DFT results

According to DFT-PBEsol, FeAs2 (space group Pnnm) (-3% uniaxial strain along [100]) has a strain energy per atom of 11.95 meV per atom and a uniaxial stress σ (positive in tension) of -8.584 GPa.
According to DFT-PBEsol, MgZn₂O₃ (space group I4̄m2) (+2% biaxial strain in the (100) plane) has a strain energy per atom of 6.255 meV per atom and a half-trace of the in-plane stress tensor (compression negative) of 4.399 GPa.
At the GFN1-xTB (tight binding) level, hexagonal close-packed Ti (+1.5% biaxial strain in the (0001) plane) shows a strain energy per atom of 7.797 meV per atom and a half-trace of the in-plane stress tensor (compression negative) of 3.667 GPa.
At the r2SCAN+D4 level, SiC (space group P3m1) (-0.75% biaxial strain in the (0001) plane) shows a strain energy per atom of 2.421 meV per atom and a half-trace of the in-plane stress tensor (compression negative) of -4.579 GPa.
At the DFT-PBEsol level, MgGeN₂ (space group R3m) (+1.5% biaxial strain in the (0001) plane, other dimensions held) shows a strain energy per atom of 5.386 meV per atom and a half-trace of the in-plane stress tensor (compression negative) of 4.937 GPa.
At the DFT-PBE level, wurtzite GaN (space group P63mc) (-1% uniaxial strain along [0001]) shows a strain energy per atom of 1.397 meV per atom and a uniaxial stress σ (positive in tension) of -3.160 GPa.
According to DFT-r2SCAN, ScAuGe (space group P6₃mc) (-3% biaxial strain in the (0001) plane) has a strain energy per atom of 30.52 meV per atom and a half-trace of the in-plane stress tensor (compression negative) of -8.968 GPa.
At the DFT-r2SCAN level, ordered Si₀.₅Ge₀.₂₅Sn₀.₂₅ (space group P4̄m2) (-1.5% biaxial strain in the (001) plane, other dimensions held) shows a strain energy per atom of 6.145 meV per atom and a half-trace of the in-plane stress tensor (compression negative) of -2.718 GPa.
According to EAM (force field), fcc Ag (+1.5% shear strain between [001] and [110]) has a strain energy per atom of 0.682 meV per atom and a τ_shear of 0.852 GPa.
At the PET-OMAD-S (machine-learned potential) level, MgZnO2 (space group P3m1) (+4.5% uniaxial strain along [0001]) shows a strain energy per atom of 9.463 meV per atom and a uniaxial stress σ (positive in tension) of 5.897 GPa.
At the PBE+D3(BJ) level, LaIn₃ (space group Pm3̄m) (+4.5% uniaxial strain along [110], other dimensions held) (remark: doubtful) shows a strain energy per atom of 15.34 meV per atom.
According to PET-OMat-S (machine-learned potential), zinc blende InP (space group F4̄3m) (+1% biaxial strain in the (111) plane) has a strain energy per atom of 2.077 meV per atom and a half-trace of the in-plane stress tensor (compression negative) of 1.236 GPa.
According to non-SCC DFTB (tight binding), stishovite (SiO₂) (space group P4₂/mnm) (-1.2% uniaxial strain along [110]) has a strain energy per atom of 2.223 meV per atom and a uniaxial stress σ (positive in tension) of -8.056 GPa.
At the DFT-r2SCAN level, zinc blende GaSb (-3.6% biaxial strain in the (001) plane, other dimensions held) shows a strain energy per atom of 31.14 meV per atom and a half-trace of the in-plane stress tensor (compression negative) of -5.292 GPa.
According to rigid-ion Morse (force field), rock-salt SrO (space group Fm-3m) (+0.75% biaxial strain in the (001) plane) has a strain energy per atom of 1.095 meV per atom and a half-trace of the in-plane stress tensor (compression negative) of 1.347 GPa.
At the PBE+D4 level, CaCd₂P₂ (space group P3̄m1) (+2.4% biaxial strain in the (0001) plane) shows a strain energy per atom of 10.61 meV per atom and a half-trace of the in-plane stress tensor (compression negative) of 3.062 GPa.
According to DFT-r2SCAN, trigonal Mg₃Sb₂ (-1% uniaxial strain along [11-20]) has a strain energy per atom of 0.444 meV per atom and a uniaxial stress σ (positive in tension) of -0.555 GPa.
According to Tersoff (force field), ZnO (space group F-43m) (-2% uniaxial strain along [001]) has a strain energy per atom of 1.198 meV per atom and a uniaxial stress σ (positive in tension) of -1.415 GPa.
At the DFT-r2SCAN level, Be (space group P6₃/mmc) (+2.4% uniaxial strain along [0001]) (remark: doubtful) shows a strain energy per atom of 5.660 meV per atom.
At the MACE-MPA-0 (machine-learned potential) level, rock salt BaTe (+2% biaxial strain in the (001) plane, other dimensions held) shows a strain energy per atom of 8.596 meV per atom and a half-trace of the in-plane stress tensor (compression negative) of 1.471 GPa.
According to PET-OMAD-S (machine-learned potential), KTaO3 (space group Pm-3m) (-1.2% biaxial strain in the (001) plane) has a strain energy per atom of 5.653 meV per atom and a half-trace of the in-plane stress tensor (compression negative) of -6.149 GPa.
According to PET-OMAD-S (machine-learned potential), MgO (space group Fm-3m) (+1% biaxial strain in the (111) plane) has a strain energy per atom of 2.264 meV per atom and a half-trace of the in-plane stress tensor (compression negative) of 3.816 GPa.
According to DFT-PBEsol, Al2PSb (space group P-4m2) (+2.4% uniaxial strain along [110], other dimensions held) has a strain energy per atom of 4.283 meV per atom and a uniaxial stress σ (positive in tension) of 2.366 GPa.
At the optB86b-vdW level, Na₃OCl (space group Pm3̄m) (+1.5% biaxial strain in the (001) plane, other dimensions held) shows a strain energy per atom of 2.025 meV per atom and a half-trace of the in-plane stress tensor (compression negative) of 1.265 GPa.
According to PET-OMat-S (machine-learned potential), α-alane (AlH₃) (+0.75% biaxial strain in the (0001) plane) has a strain energy per atom of 0.156 meV per atom and a half-trace of the in-plane stress tensor (compression negative) of 0.355 GPa.
At the PW91 level, InGaP2 (space group P3m1) (+1.2% uniaxial strain along [0001]) shows a strain energy per atom of 1.322 meV per atom and a uniaxial stress σ (positive in tension) of 1.586 GPa.
According to PET-OMAD-S (machine-learned potential), CuAu-ordered Ga2PAs (space group P-4m2) (-3% biaxial strain in the (001) plane) has a strain energy per atom of 14.13 meV per atom and a half-trace of the in-plane stress tensor (compression negative) of -3.701 GPa.
According to GFN1-xTB (tight binding), zinc blende AlAs (space group F4̄3m) (-2.25% biaxial strain in the (001) plane) has a strain energy per atom of 5.737 meV per atom and a half-trace of the in-plane stress tensor (compression negative) of -1.957 GPa.
At the PET-OMat-S (machine-learned potential) level, AlBP₂ (space group P3m1) (+1% biaxial strain in the (11-20) plane, other dimensions held) shows a strain energy per atom of 2.851 meV per atom and a half-trace of the in-plane stress tensor (compression negative) of 2.788 GPa.
According to GFN1-xTB (tight binding), face-centered cubic Ir (+3% biaxial strain in the (001) plane) has a strain energy per atom of 31.72 meV per atom and a half-trace of the in-plane stress tensor (compression negative) of 9.459 GPa.
According to DFT-PBE, zinc blende ZnS (-3% biaxial strain in the (001) plane) has a strain energy per atom of 10.66 meV per atom and a half-trace of the in-plane stress tensor (compression negative) of -2.888 GPa.
At the DFT-PBE level, Li3Sb (space group Fm-3m) (+0.8% uniaxial strain along [110]) shows a strain energy per atom of 0.198 meV per atom and a uniaxial stress σ (positive in tension) of 0.457 GPa.